Computed values

* Mn<sub>2</sub>ZrGe<sub>2</sub> (space group I4/mmm): LDA magnetic moment 0.91 μB per atom
* HfZrPtTe<sub>6</sub> (space group P3m1), neutral vacancy on the zirconium sublattice, 36-atom supercell: r2SCAN+D3(BJ) N(E) within ~0.4 eV of E<sub>F</sub> 0.333 states/eV per atom
* VPtGa (space group I4mm), (110)-oriented surface, 9.8 Å thick film: LDA N(E) within ~0.2 eV of E<sub>F</sub> 0.760 states/eV per atom
* WRh<sub>2</sub>Al (space group P4/mmm): GGA-PBEsol N(E) within ~0.4 eV of E<sub>F</sub> 0.384 states/eV per atom, G<sub>VRH</sub> 152.6 GPa, Hill-averaged Young's modulus 383.7 GPa, elastic tensor component C<sub>11</sub> 516.9 GPa, elastic tensor component C<sub>12</sub> 111.8 GPa, elastic tensor component C<sub>13</sub> 182.7 GPa
* VCdI4 (space group C2/m), sheet, 2 layers: HSE12s E<sub>vac</sub> − E<sub>VBM</sub> 6.62 eV
* Ag<sub>3</sub>Cu (space group P-6m2): SCAN+rVV10 (remark: doubtful) N(E) within ~0.4 eV of E<sub>F</sub> 0.297 states/eV per atom
* Hf3NbCN2 (space group I4mm): GGA-PBEsol lowest q = 0 optical phonon frequency ν<sub>opt</sub> (minus sign if imaginary) 132.0 cm⁻¹
* MgV<sub>2</sub>P<sub>2</sub>O<sub>10</sub> (space group C2/m), neutral phosphorus self-interstitial, pure-element reservoirs, 30-atom supercell: r²SCAN ΔE<sub>f</sub> 1.01 eV
* K5CoSeO2 (space group P4/mmm), neutral Se vacancy, 36-atom cell: r²SCAN average outward relaxation of the first-neighbor shell around the defect 0.093 Å, maximum atomic displacement in the host lattice 0.100 Å
* ScIn<sub>4</sub>GaN<sub>6</sub> (space group P3), germanium incorporated on the indium sublattice (site 1 of 2), 1 out of 12: PET-OMat-S (machine-learned potential) substitution energy -0.47 eV
* Ti4Ga5Sn (space group P4/m), Hg substituting for Ga (next to 5 Ga, 1 Sn and 6 Ti), 1 in 15: HSE N(E) within ~0.4 eV of E<sub>F</sub> 0.374 states/eV per atom
* Zr<sub>3</sub>Zn<sub>4</sub>In<sub>2</sub> (space group C2/m): r²SCAN volume 18.7 Å^3/atom